Relaxed structures from a DFT study of Pd on Mg's site in MgO (Fm-3m)

They can include metastable forms and reference structures, such as a clean host or a free molecule. Learned potentials proposed many of the starting structures, and made any amorphous part.

A periodic cell (Mg79O80Pd, charge +2), relaxed in HSE06:
160
Lattice="4.2038 8.4076 -8.4076 8.4076 8.4076 4.2038 8.4076 -8.4076 4.2038" pbc="T T T"
Mg 4.204 6.27 -6.271
O 6.293 6.317 -6.32
Mg 6.34 8.408 -6.273
O 8.415 2.086 -4.205
Mg 10.475 2.138 -4.205
O 2.102 4.204 -4.205
Mg 4.202 4.198 -4.198
O 6.302 4.205 -4.207
Mg 8.401 4.21 -4.206
O 10.526 4.197 -4.206
O 4.204 6.322 -4.212
Mg 6.308 6.301 -4.2
O 8.405 6.307 -4.212
Mg 10.506 6.316 -4.207
O 6.287 8.408 -4.216
Mg 8.413 8.408 -4.205
O 10.506 8.408 -4.211
O 8.405 10.509 -4.212
Mg 10.506 10.5 -4.207
O 10.526 12.619 -4.206
O 12.612 0 -2.197
Mg 6.306 0 -2.103
O 8.419 0 -2.121
Mg 10.476 0 -2.068
O 2.089 2.09 -2.09
Mg 4.209 2.106 -2.105
O 6.306 2.1 -2.103
Mg 8.403 2.106 -2.1
O 10.523 2.09 -2.116
Mg 12.611 2.138 -2.068
O 14.7 2.09 -2.116
O 4.201 4.203 -2.098
Mg 6.306 4.204 -2.103
O 8.411 4.203 -2.107
Mg 10.506 4.211 -2.101
O 12.61 4.197 -2.119
Mg 14.715 4.211 -2.099
O 6.306 6.308 -2.103
Mg 8.407 6.301 -2.113
O 10.507 6.306 -2.104
Mg 12.609 6.316 -2.099
O 14.712 6.306 -2.1
Mg 6.306 8.408 -2.103
O 8.404 8.408 -2.118
Mg 10.513 8.408 -2.114
O 12.605 8.408 -2.099
Mg 14.703 8.408 -2.106
O 16.824 8.408 -2.083
Mg 8.407 10.514 -2.113
O 10.507 10.509 -2.105
Mg 12.609 10.5 -2.099
O 14.712 10.509 -2.1
Mg 10.506 12.604 -2.101
O 12.61 12.619 -2.119
Mg 14.715 12.604 -2.099
Mg 8.409 8.408 -0.073
Mg 6.316 -2.107 -0.001
O 8.415 -2.101 -0.004
Mg 10.508 -2.105 0.006
Pd 0 0 -0.001
O 2.008 0 -0.001
Mg 4.277 0 0
O 6.321 0 -0.004
Mg 8.408 0 0.004
O 10.53 0 -0.01
Mg 2.137 2.138 0
O 4.197 2.086 0
Mg 6.316 2.107 -0.001
O 8.415 2.101 -0.004
Mg 10.508 2.105 0.006
O 12.612 2.086 -0.008
Mg 14.716 2.106 0.004
Mg 4.211 4.21 0.001
O 6.31 4.205 0.002
Mg 8.409 4.198 -0.007
O 10.51 4.204 -0.001
Mg 12.61 4.21 0.006
O 14.709 4.203 -0.004
Mg 16.809 4.198 -0.002
Mg 6.304 6.301 -0.005
O 8.408 6.322 0.007
Mg 10.512 6.302 -0.007
O 12.604 6.307 0.003
Mg 14.703 6.301 0
O 16.823 6.322 -0.001
Mg 18.882 6.27 -0.001
O 10.49 8.408 0.008
Mg 12.611 8.408 -0.006
O 14.698 8.408 0.003
Mg 16.743 8.408 -0.001
O 19.012 8.408 -0.001
Mg 10.512 10.513 -0.007
O 12.604 10.509 0.003
Mg 14.703 10.514 0
Mg 12.611 0 0.072
O 4.204 -4.204 2.101
Mg 6.304 -4.197 2.097
O 8.409 -4.211 2.117
Mg 10.513 -4.197 2.099
Mg 4.211 -2.105 2.103
O 6.308 -2.101 2.098
Mg 8.41 -2.092 2.097
O 10.513 -2.101 2.103
Mg 12.612 -2.107 2.112
O 4.195 0 2.081
Mg 6.317 0 2.104
O 8.414 0 2.097
Mg 10.507 0 2.112
O 12.615 0 2.116
Mg 4.211 2.105 2.103
O 6.308 2.101 2.098
Mg 8.41 2.092 2.097
O 10.513 2.101 2.103
Mg 12.612 2.107 2.112
O 14.714 2.1 2.101
O 4.204 4.204 2.101
Mg 6.304 4.197 2.098
O 8.409 4.211 2.117
Mg 10.513 4.197 2.099
O 12.609 4.205 2.105
Mg 14.714 4.204 2.101
O 16.818 4.205 2.097
O 6.319 6.317 2.114
Mg 8.408 6.27 2.066
O 10.496 6.317 2.114
Mg 12.616 6.301 2.099
O 14.714 6.308 2.101
Mg 16.811 6.301 2.103
O 18.931 6.317 2.088
Mg 10.544 8.408 2.067
O 12.601 8.408 2.12
O 8.408 8.408 2.196
O 8.408 -6.4 4.203
O 10.494 -4.211 4.205
Mg 8.408 -4.129 4.203
O 8.408 -2.089 4.203
Mg 10.514 -2.092 4.206
O 12.615 -2.101 4.211
Mg 8.408 0 4.203
O 10.514 0 4.209
Mg 12.607 0 4.204
O 14.732 0 4.214
O 8.408 2.089 4.203
Mg 10.514 2.092 4.206
O 12.615 2.101 4.211
Mg 14.711 2.106 4.198
O 16.816 2.086 4.211
Mg 8.408 4.129 4.203
O 10.493 4.211 4.205
Mg 12.618 4.198 4.205
O 14.718 4.203 4.206
Mg 16.817 4.21 4.196
Mg 10.545 6.27 4.203
O 12.604 6.321 4.203
O 8.408 6.4 4.203
Mg 12.605 -2.105 6.303
Mg 14.679 0 6.271
Mg 12.605 2.105 6.303
O 14.727 2.09 6.318
Mg 16.816 2.138 6.27

A periodic cell (Mg79O80Pd, charge +1, net moment 1 μB), relaxed in HSE06:
160
Lattice="4.2038 8.4076 -8.4076 8.4076 8.4076 4.2038 8.4076 -8.4076 4.2038" pbc="T T T"
Mg 4.203 6.286 -6.286
O 6.301 6.316 -6.316
Mg 6.35 8.408 -6.305
O 8.391 2.109 -4.206
Mg 10.466 2.105 -4.205
O 2.102 4.204 -4.205
Mg 4.203 4.204 -4.202
O 6.299 4.212 -4.208
Mg 8.401 4.208 -4.206
O 10.519 4.193 -4.205
O 4.203 6.319 -4.213
Mg 6.309 6.307 -4.205
O 8.409 6.305 -4.207
Mg 10.509 6.309 -4.205
O 6.296 8.408 -4.216
Mg 8.416 8.408 -4.205
O 10.513 8.408 -4.203
O 8.409 10.51 -4.207
Mg 10.509 10.507 -4.205
O 10.519 12.622 -4.205
O 12.611 0 -2.156
Mg 6.306 0 -2.103
O 8.393 0 -2.099
Mg 10.466 0 -2.1
O 2.099 2.093 -2.094
Mg 4.215 2.106 -2.104
O 6.306 2.107 -2.103
Mg 8.397 2.106 -2.102
O 10.514 2.093 -2.112
Mg 12.611 2.122 -2.082
O 14.709 2.092 -2.113
O 4.203 4.207 -2.103
Mg 6.306 4.208 -2.103
O 8.409 4.207 -2.103
Mg 10.506 4.205 -2.104
O 12.61 4.194 -2.115
Mg 14.715 4.203 -2.104
O 6.306 6.311 -2.103
Mg 8.409 6.304 -2.108
O 10.509 6.305 -2.103
Mg 12.61 6.309 -2.101
O 14.707 6.301 -2.105
Mg 16.803 6.303 -2.105
Mg 6.306 8.408 -2.103
O 8.407 8.408 -2.109
Mg 10.514 8.408 -2.107
O 12.608 8.408 -2.101
Mg 14.704 8.408 -2.108
O 16.798 8.408 -2.108
Mg 8.409 10.512 -2.108
O 10.509 10.51 -2.103
Mg 12.61 10.507 -2.101
O 14.707 10.514 -2.105
Mg 16.803 10.512 -2.105
Mg 10.506 12.61 -2.104
O 12.61 12.621 -2.115
Mg 14.715 12.613 -2.104
Mg 6.315 -2.109 0
O 8.412 -2.105 -0.001
Mg 10.506 -2.102 0
Pd 0.001 0 -0.001
O 2.212 0 -0.001
Mg 4.26 0 0.001
O 6.317 0 0.002
Mg 8.404 0 0.002
O 10.52 0 -0.011
Mg 12.61 0 0.039
Mg 2.146 2.105 -0.001
O 4.222 2.109 0
Mg 6.315 2.109 0
O 8.412 2.106 -0.001
Mg 10.506 2.102 0
O 12.61 2.089 -0.009
Mg 14.716 2.1 -0.001
Mg 4.212 4.208 0
O 6.313 4.212 0.002
Mg 8.41 4.204 -0.004
O 10.51 4.204 -0.001
Mg 12.61 4.204 0.002
O 14.707 4.195 -0.004
Mg 16.808 4.2 -0.002
Mg 6.304 6.307 -0.001
O 8.41 6.319 0.007
Mg 10.514 6.305 -0.002
O 12.608 6.302 -0.001
Mg 14.705 6.298 -0.002
O 16.798 6.299 -0.002
Mg 18.874 6.303 -0.001
Mg 8.41 8.408 -0.041
O 10.5 8.408 0.009
Mg 12.616 8.408 -0.004
O 14.703 8.408 -0.004
Mg 16.76 8.408 -0.003
O 18.808 8.408 -0.001
Mg 10.514 10.51 -0.002
O 12.608 10.513 -0.001
Mg 14.705 10.517 -0.002
O 4.204 -4.204 2.101
Mg 6.305 -4.205 2.102
O 8.411 -4.214 2.113
Mg 10.514 -4.203 2.102
Mg 4.217 -2.104 2.102
O 6.313 -2.106 2.103
Mg 8.41 -2.099 2.099
O 10.511 -2.103 2.101
Mg 12.611 -2.104 2.106
O 4.222 0 2.106
Mg 6.316 0 2.106
O 8.412 0 2.099
Mg 10.506 0 2.105
O 12.613 0 2.107
Mg 4.217 2.104 2.103
O 6.313 2.106 2.103
Mg 8.41 2.099 2.099
O 10.511 2.103 2.101
Mg 12.611 2.104 2.106
O 14.714 2.097 2.101
O 4.204 4.204 2.101
Mg 6.305 4.205 2.102
O 8.41 4.214 2.113
Mg 10.514 4.203 2.102
O 12.611 4.201 2.101
Mg 14.714 4.199 2.101
O 16.817 4.201 2.101
O 6.311 6.316 2.111
Mg 8.409 6.286 2.08
O 10.506 6.314 2.11
Mg 12.623 6.302 2.1
O 14.714 6.3 2.101
Mg 16.805 6.302 2.102
O 18.921 6.314 2.092
Mg 10.554 8.408 2.099
O 12.627 8.408 2.097
O 8.409 8.408 2.154
O 8.408 -6.359 4.203
Mg 8.408 -4.164 4.203
O 10.501 -4.215 4.203
O 8.408 -2.099 4.203
Mg 10.511 -2.099 4.203
O 12.612 -2.102 4.205
Mg 8.408 0 4.203
O 10.507 0 4.201
Mg 12.604 0 4.203
O 14.724 0 4.214
O 8.408 2.099 4.203
Mg 10.511 2.099 4.203
O 12.612 2.102 4.205
Mg 14.711 2.1 4.203
O 16.817 2.089 4.21
Mg 8.408 4.164 4.203
O 10.501 4.215 4.203
Mg 12.619 4.2 4.204
O 14.721 4.195 4.206
Mg 16.817 4.204 4.2
Mg 10.554 6.303 4.203
O 12.629 6.299 4.204
O 8.408 6.359 4.203
Mg 14.67 0 6.303
O 14.719 2.092 6.314
Mg 16.817 2.122 6.284

A periodic cell (Mg79O80Pd, net moment 2 μB), relaxed in HSE06:
160
Lattice="4.2038 8.4076 -8.4076 8.4076 8.4076 4.2038 8.4076 -8.4076 4.2038" pbc="T T T"
O 6.306 6.208 -6.306
Mg 4.197 6.298 -6.307
Pd 6.306 8.408 -6.306
O 8.406 2.101 -4.204
Mg 10.508 2.102 -4.204
O 2.103 4.206 -4.206
Mg 4.205 4.201 -4.206
O 6.306 4.195 -4.198
Mg 8.407 4.201 -4.205
O 10.51 4.204 -4.205
O 4.208 6.309 -4.208
Mg 6.306 6.298 -4.197
O 8.404 6.309 -4.208
Mg 10.512 6.306 -4.205
Mg 8.415 8.408 -4.197
O 10.518 8.408 -4.197
Mg 12.614 8.408 -4.201
O 8.404 10.506 -4.208
Mg 10.512 10.509 -4.205
O 10.51 12.611 -4.205
O 6.306 8.408 -4.108
Mg 6.308 0 -2.103
O 8.404 0 -2.104
Mg 10.479 0 -2.104
O 12.515 0 -2.103
O 2.103 2.108 -2.112
Mg 4.204 2.102 -2.105
O 6.305 2.101 -2.1
Mg 8.405 2.106 -2.103
O 10.501 2.108 -2.104
Mg 12.604 2.11 -2.103
O 14.714 2.199 -2.103
O 4.204 4.204 -2.103
Mg 6.305 4.202 -2.1
O 8.406 4.206 -2.103
Mg 10.507 4.206 -2.104
O 12.605 4.213 -2.103
Mg 14.714 4.236 -2.103
O 6.305 6.299 -2.094
Mg 8.406 6.306 -2.101
O 10.507 6.306 -2.104
Mg 12.608 6.309 -2.103
O 14.714 6.312 -2.103
O 8.412 8.408 -2.094
Mg 10.51 8.408 -2.101
O 12.613 8.408 -2.101
Mg 14.714 8.408 -2.103
Mg 8.406 10.509 -2.101
O 10.507 10.509 -2.104
Mg 12.608 10.507 -2.103
O 14.714 10.503 -2.103
Mg 10.507 12.609 -2.104
O 12.605 12.602 -2.103
Mg 14.714 12.579 -2.103
O 2.103 0 -0.098
Mg 6.308 -2.101 0.001
O 8.408 -2.103 -0.001
Mg 10.508 -2.101 -0.003
Mg 4.212 0 -0.008
O 6.315 0 -0.005
Mg 8.408 0 -0.001
O 10.501 0 0.004
Mg 12.604 0 0.006
Mg 2.103 2.11 -0.008
O 4.201 2.099 0.003
Mg 6.308 2.101 0.001
O 8.408 2.103 -0.001
Mg 10.508 2.101 -0.003
O 12.615 2.099 -0.005
Mg 14.713 2.11 0.007
Mg 4.204 4.206 0
O 6.305 4.202 0.001
Mg 8.408 4.204 -0.001
O 10.51 4.202 -0.003
Mg 12.612 4.206 -0.002
O 14.713 4.213 0.006
Mg 16.814 4.206 -0.001
Mg 6.306 6.302 0.003
O 8.408 6.305 -0.001
Mg 10.51 6.302 -0.004
O 12.612 6.307 -0.002
Mg 14.713 6.309 0.003
O 16.814 6.307 -0.001
Mg 18.915 6.306 0
Mg 8.408 8.408 -0.001
O 10.512 8.408 -0.005
Mg 12.615 8.408 -0.003
O 14.715 8.408 -0.002
Mg 16.813 8.408 -0.004
O 18.909 8.408 -0.008
Mg 10.51 10.514 -0.004
O 12.612 10.508 -0.002
Mg 14.713 10.507 0.003
Mg 6.309 -4.206 2.102
O 8.41 -4.206 2.102
Mg 10.511 -4.202 2.098
Mg 4.212 -2.11 2.101
O 6.315 -2.108 2.102
Mg 8.411 -2.106 2.101
O 10.511 -2.101 2.098
Mg 12.612 -2.101 2.103
O 4.301 0 2.102
Mg 6.337 0 2.103
O 8.412 0 2.103
Mg 10.508 0 2.101
O 12.605 0 2.109
Mg 14.712 0 2.132
Mg 4.212 2.11 2.102
O 6.315 2.108 2.102
Mg 8.411 2.106 2.101
O 10.511 2.101 2.098
Mg 12.612 2.102 2.103
O 14.713 2.108 2.11
O 4.211 4.213 2.102
Mg 6.309 4.206 2.102
O 8.41 4.206 2.102
Mg 10.511 4.202 2.098
O 12.612 4.204 2.101
Mg 14.712 4.206 2.104
O 16.814 4.202 2.101
O 6.309 6.306 2.102
Mg 8.41 6.306 2.099
O 10.511 6.299 2.092
Mg 12.611 6.306 2.099
O 14.713 6.306 2.104
Mg 16.812 6.302 2.101
O 18.908 6.299 2.1
O 8.403 8.408 2.093
Mg 10.511 8.408 2.07
O 12.619 8.408 2.093
O 8.412 -6.309 4.207
Mg 8.409 -4.201 4.204
O 10.51 -4.194 4.197
O 8.409 -2.101 4.203
Mg 10.51 -2.099 4.199
O 12.612 -2.101 4.205
O 10.508 0 4.204
Mg 12.608 0 4.206
O 14.712 0 4.207
O 8.409 2.101 4.203
Mg 10.51 2.099 4.199
O 12.612 2.101 4.205
Mg 14.714 2.106 4.206
O 16.816 2.103 4.203
Mg 8.409 4.201 4.204
O 10.51 4.195 4.197
Mg 12.611 4.201 4.204
O 14.713 4.206 4.205
Mg 16.816 4.204 4.203
O 8.412 6.309 4.207
Mg 10.51 6.298 4.195
O 12.608 6.309 4.207
Mg 12.615 -2.099 6.305
O 12.611 0 6.303
Mg 14.713 0 6.303
Mg 12.615 2.099 6.305
O 14.716 2.101 6.306
Mg 16.818 2.101 6.303
O 12.618 4.195 6.305
Mg 16.809 0 8.399

A periodic cell (Mg79O80Pd, charge -1, net moment 1 μB), relaxed in HSE06:
160
Lattice="4.2038 8.4076 -8.4076 8.4076 8.4076 4.2038 8.4076 -8.4076 4.2038" pbc="T T T"
Mg 4.199 6.312 -6.302
O 6.306 6.305 -6.307
Mg 6.306 8.406 -6.307
O 8.395 8.406 -6.294
O 8.41 2.127 -4.245
Mg 10.505 2.096 -4.212
Mg 4.204 4.207 -4.2
O 6.306 4.202 -4.205
Mg 8.411 4.202 -4.209
O 10.51 4.202 -4.205
Mg 12.609 4.202 -4.201
O 4.218 6.294 -4.201
Mg 6.309 6.299 -4.204
O 8.407 6.304 -4.206
Mg 10.514 6.307 -4.198
O 12.609 6.277 -4.164
O 6.31 8.406 -4.2
Mg 8.409 8.406 -4.204
O 10.481 8.406 -4.165
O 8.407 10.508 -4.206
Mg 10.514 10.504 -4.198
O 12.609 10.534 -4.164
O 10.51 12.61 -4.205
Mg 12.609 12.61 -4.201
Mg 12.606 8.406 -4.115
O 8.41 -0.002 -2.377
Mg 6.343 -0.002 -2.108
Mg 10.475 -0.002 -2.107
O 12.625 -0.002 -2.115
O 2.1 2.099 -2.104
Mg 4.208 2.095 -2.101
O 6.31 2.097 -2.107
Mg 8.409 2.064 -2.108
O 10.506 2.095 -2.106
Mg 12.607 2.092 -2.098
O 14.713 2.099 -2.103
O 4.204 4.202 -2.103
Mg 6.312 4.197 -2.101
O 8.408 4.213 -2.117
Mg 10.502 4.195 -2.099
O 12.61 4.191 -2.096
Mg 14.713 4.197 -2.103
O 6.308 6.304 -2.102
Mg 8.407 6.302 -2.107
O 10.506 6.301 -2.093
Mg 12.61 6.288 -2.09
O 14.713 6.296 -2.103
Mg 6.306 8.406 -2.097
O 8.4 8.406 -2.095
Mg 10.497 8.406 -2.091
O 12.603 8.406 -2.082
Mg 14.713 8.406 -2.103
Mg 8.407 10.509 -2.107
O 10.506 10.51 -2.093
Mg 12.61 10.524 -2.09
O 14.713 10.516 -2.103
Mg 10.502 12.617 -2.099
O 12.61 12.621 -2.096
Mg 14.713 12.615 -2.103
Mg 16.82 8.406 -0.091
O 8.408 -2.246 -0.001
Mg 6.321 -2.087 -0.002
Mg 10.494 -2.087 0
O 2.098 -0.002 -0.006
Mg 4.174 -0.002 -0.004
O 6.159 -0.002 -0.003
Pd 8.408 -0.002 -0.001
O 10.656 -0.002 0.001
Mg 12.642 -0.002 0.003
Mg 2.099 2.105 -0.001
O 4.19 2.109 -0.004
Mg 6.321 2.083 -0.002
Mg 10.494 2.083 0
O 12.625 2.109 0.003
Mg 14.716 2.105 0
O 8.408 2.242 -0.001
Mg 4.204 4.197 -0.005
O 6.295 4.212 -0.003
Mg 8.408 4.229 -0.001
O 10.52 4.212 0.001
Mg 12.611 4.197 0.003
O 14.714 4.202 -0.002
Mg 16.818 4.201 -0.005
Mg 6.301 6.302 -0.004
O 8.408 6.309 -0.001
Mg 10.514 6.302 0.002
O 12.613 6.3 0.001
Mg 14.722 6.306 -0.006
O 16.818 6.277 -0.041
Mg 18.913 6.307 -0.008
Mg 8.408 8.406 -0.001
O 10.506 8.406 -0.002
Mg 12.615 8.406 0.001
O 14.692 8.406 -0.038
O 18.946 8.406 -0.041
Mg 10.514 10.51 0.002
O 12.613 10.512 0.001
Mg 14.722 10.505 -0.006
O 10.52 12.599 0.001
O 4.206 -4.194 2.094
Mg 6.313 -4.199 2.097
O 8.408 -4.217 2.115
Mg 10.503 -4.201 2.099
Mg 4.209 -2.096 2.096
O 6.309 -2.099 2.104
Mg 8.407 -2.068 2.107
O 10.506 -2.101 2.105
Mg 12.608 -2.099 2.099
Mg 6.341 -0.002 2.105
Mg 10.473 -0.002 2.107
O 12.624 -0.002 2.118
Mg 4.209 2.092 2.096
O 6.309 2.095 2.104
Mg 8.407 2.064 2.107
O 10.506 2.097 2.105
Mg 12.608 2.095 2.099
O 14.715 2.099 2.102
O 4.206 4.191 2.094
Mg 6.313 4.195 2.097
O 8.408 4.213 2.115
Mg 10.503 4.197 2.099
O 12.612 4.202 2.101
Mg 14.72 4.206 2.103
O 16.815 4.191 2.087
O 6.31 6.301 2.091
Mg 8.408 6.302 2.105
O 10.508 6.304 2.1
Mg 12.615 6.309 2.103
O 14.717 6.307 2.097
Mg 16.816 6.34 2.095
O 18.914 6.308 2.098
O 8.416 8.406 2.093
Mg 10.51 8.406 2.095
O 12.599 8.406 2.084
O 8.406 -0.002 2.376
O 8.409 -6.307 4.204
O 10.509 -4.206 4.204
Mg 10.501 -2.101 4.208
O 12.61 -2.108 4.201
O 10.531 -0.002 4.24
Mg 12.608 -0.002 4.201
O 14.717 -0.002 4.204
Mg 10.501 2.097 4.208
O 12.61 2.104 4.201
Mg 14.709 2.102 4.2
O 16.815 2.095 4.203
O 10.509 4.202 4.204
Mg 12.612 4.207 4.199
O 14.703 4.192 4.201
Mg 16.815 4.175 4.203
O 8.409 6.304 4.204
Mg 10.507 6.299 4.202
O 12.598 6.294 4.2
Mg 8.407 8.406 4.203
Mg 12.613 -2.12 6.292
O 12.62 -0.002 6.284
Mg 14.726 -0.002 6.293
Mg 12.613 2.116 6.292
O 14.717 2.102 6.295
Mg 16.816 2.101 6.309
